Computed values

r2SCAN+D3(BJ)-ATM gives NbMo3Te8 in Pm (remark: doubtful: it includes the strain energy of another functional's geometry) an enthalpy of formation of -0.3 eV per atom.

PET-OMAD-S (machine-learned potential) gives neutral Vac_Ge in C3GeSi4 in P-43m, #215 (supercell size: 32 atoms, reference: pure elements) an E_f of 0.9 eV.

GGA-PBEsol gives Ge2N4Sn in Pm, #6 a cell volume per atom of 14 Å^3/atom.

GGA-PBEsol predicts that neutral Vac_Ga (site 1 of 4) in AlAs2Ga4Sb3 in R3m, #160 (supercell size: 30 atoms) has a mean radial displacement of the defect's first coordination shell (positive outward) of -0.227 Å and a maximum atomic displacement in the host lattice of 0.591 Å.

PBE+D3 gives a neutral Be-on-P antisite in K4BePAs in R3m (28-atom cell) (remark: doubtful: a missing or small moment may come from starting with too little spin, or none) a M_tot per cell of 0.000 μB and a maximum local spin moment of 0.000 μB.

HSE gives Al3Ga2InP6 in Cm, #8 a theoretical band gap of 2.2 eV.

HSE06@PBE predicts that the (11-20) surface plane of GeSi5 in P3m1, #156 (d_slab = 5.9 Å, hydrogen termination) has a theoretical E_g (direct) of 2.167 eV.

GGA-PBEsol predicts that the (111) surface plane of cubic barium dichloride (8.4-Å-thick slab) has an electron affinity χ of 1.6 eV.

PBE+D3(BJ) predicts that an atomically thin sheet of Sb2Te3 (diantimony tritelluride) in R-3m, #166 (2 layers thick) has a theoretical E_g (direct) of 0.419 eV.

GGA-PBEsol gives KRbTa2O6 in C2/m a cell volume per atom of 16 Å^3/atom.

DFT-LDA predicts that the (110) surface plane of HfTiO4 (hafnium titanate) in I4_1/amd, #141 (9.5-Å-thick slab) has an ionization potential of 7.6 eV.

PET-OMAD-S (machine-learned potential) predicts that the (010) surface plane of CGeSi2 in Cm, #8 (8.6-Å-thick slab) has a surface energy γ of 0.9 J m⁻².

GGA-PBE gives a (100)-oriented slab of MnP (manganese monophosphide) (about 8 Å thick, with tellurium in place of the outermost phosphorus) an E_vac − E_F of 4.4 eV.

r²SCAN predicts that the (010) surface of Ti2SiGe in P-6m2 (5.2 Å film) has an E_vac − E_F of 3.9 eV.

Stillinger-Weber (force field) gives Cd2Hg3Te6Zn in Cm, #8 (remark: without LO-TO splitting) a highest optical phonon frequency at Γ of 251 cm-1.

GGA-PBE predicts that neutral Vac_Zn (site 1 of 2) in 4H-zinc monosulfide (Zn-rich limit, 32-atom supercell) has an E_f of 4.0 eV.